DFT results

Task: estimate the optB88-vdW//r2SCAN+rVV10 result for PCl3 adsorbed on buckled-dimer p(2×2) phase of the clean (100) face of silicon (surface cell area 1.18 nm²) (remark: not checked against measurements).
Answer: E$_{ads}$ of the molecule (negative = bound) -0.97 eV

Task: estimate the ωB97M-V//r2SCAN+rVV10 result for bis(ethylcyclopentadienyl)ruthenium adsorbed on a full inhibitor layer of 1,2,4-triazole (bound by triazole + NH2* → C2H2N3* + NH3; 3.4 per nm²) on amorphous Si$_{3}$N$_{4}$ film surface with NH$_{2}$ and NH site densities of 4.3 and 4.3 nm⁻², respectively (surface cell area 1.16 nm²) (remark: not checked against measurements; one patch of a glass that a learned potential made; the slab has a lower form).
Answer: E$_{ads}$ of the molecule (negative = bound) -1.01 eV